Calculated properties

SnCa2Te3 (P-3m1, trigonal), (11-20) surface plane, 13.4 Å thin film by DFT (PBEsol) -> E_vac − E_CBM 3.18 eV
YRuO3 (Pnma), (100) surface, 11.6 Å film by HSE06 hybrid DFT -> E_vac − E_CBM 3.58 eV
Hg2MgSe3 (Imm2, orthorhombic), (100) surface plane, 10.8 Å thin film by DFT (PBEsol) -> E_vac − E_CBM 4.63 eV
MgCd2S3, (10-10) film, about 10 Å thick ({211} on the underlying cubic axes), with Mn for the outermost Cd by r2SCAN meta-GGA -> E_vac − E_CBM 4.12 eV
In4Se3S (P2/m, monoclinic), ultrathin sheet, 1-layer by r2SCAN+rVV10 (remark: doubtful) -> E_vac − E_CBM 4.31 eV
In2PAs (Pmn21, orthorhombic), (100) surface plane, 6.3 Å thin film by r2SCAN meta-GGA -> E_vac − E_CBM 4.43 eV
Tl2TeCl2Br4 (C2/m, monoclinic), (001) surface plane, 12.1 Å thin film by HSE06 hybrid DFT -> E_vac − E_CBM 3.91 eV
AlIn2NP2 (Imm2, orthorhombic), (010) surface plane, 3.9 Å thin film by HLE16 -> E_vac − E_CBM 4.49 eV
MoNaF6 (Fm-3m, cubic), (001) surface plane, 4.2 Å thin film by SOGGA -> E_vac − E_CBM 5.01 eV
In2Bi2Sb2Te9, ultrathin sheet by HSE06 hybrid DFT -> E_vac − E_CBM 4.66 eV
WSSe (Pnma, orthorhombic), ultrathin sheet, 2-layer slab by r2SCAN+D3(BJ) -> E_vac − E_CBM 3.79 eV
GdS2 (P21/c, monoclinic), (001) surface plane, 3.9 Å thin film by HSE06 hybrid DFT -> E_vac − E_CBM 3.36 eV
In2ScN3 (P3m1, trigonal), (11-20) surface plane, 3.5 Å thin film by TASK -> E_vac − E_CBM 1.90 eV
Tl2PdCl6 (Fm-3m, cubic), (111) surface plane, 11.2 Å thin film by optB88-vdW -> E_vac − E_CBM 6.15 eV
CdMgSSe (Pmn21, orthorhombic), (100) surface plane, 10.4 Å thin film by sX-LDA -> E_vac − E_CBM 3.98 eV
CoPSe (Pbca, orthorhombic), (001) surface plane, 11.1 Å thin film by HSE12 -> E_vac − E_CBM 4.04 eV
Li2TeI6 (R-3, rhombohedral), ultrathin sheet, 1-layer by r2SCAN+rVV10+SOC -> E_vac − E_CBM 4.54 eV
ReCsCl6 (R-3, rhombohedral), (11-20) surface plane, 14.0 Å thin film by HSE06 hybrid DFT (remark: doubtful) -> E_vac − E_CBM 6.26 eV
HgNaPS4 (I-4, tetragonal), (100) surface plane, 9.5 Å thin film by DFT-LDA (remark: doubtful: the cells may differ in a second way, such as a distortion that only some of them made, so their differences needn't come from the stated change) -> E_vac − E_CBM 3.31 eV
TlOCl (Pmmn, orthorhombic), ultrathin sheet, 3-layer slab by r2SCAN+rVV10 -> E_vac − E_CBM 6.62 eV
NaK2SbO4 (I-4, tetragonal), (100) surface plane, 15.3 Å thin film by HISS+SOC -> E_vac − E_CBM 2.79 eV
Sn2O3 (C2/m, monoclinic), ultrathin sheet, 2-layer slab by HISS -> E_vac − E_CBM 3.05 eV
Hf2S3Se (P-3m1), sheet, 1 layer by HSEsol -> E_vac − E_CBM 5.10 eV
vacancy-ordered double perovskite Rb2PdBr6 (Fm-3m), (110) surface, 14.6 Å film by HISS -> E_vac − E_CBM 5.55 eV
Si7C (I-42m, tetragonal), (100) surface plane, 10.3 Å thin film by r2SCAN meta-GGA -> E_vac − E_CBM 4.65 eV
CsCaMnCl6 (C2), (100) surface, 3.5 Å film by DFT-LDA -> E_vac − E_CBM 5.65 eV
Cu2MgSe2 (R-3m, rhombohedral), (11-20) surface plane, 11.7 Å thin film by HSEsol -> E_vac − E_CBM 4.04 eV
HgCd2S3 (Cmc21, orthorhombic), (100) surface plane, 6.2 Å thin film by DFT (PBEsol) -> E_vac − E_CBM 4.25 eV
Mg5SSe4 (Immm), (010) surface, 8.1 Å film by DFT (PBEsol) -> E_vac − E_CBM 3.40 eV
ZnSiO3 (Pnc2, orthorhombic), (010) surface plane, 7.2 Å thin film by r2SCAN+D3(BJ)-ATM -> E_vac − E_CBM 3.48 eV
CaLi2I4 (C2/m, monoclinic), (110) surface plane, 13.0 Å thin film by TASK -> E_vac − E_CBM 1.52 eV
HfTiNi2Si2 (R3m), (11-20) surface, 9.9 Å film by HSE06 hybrid DFT -> E_vac − E_CBM 3.96 eV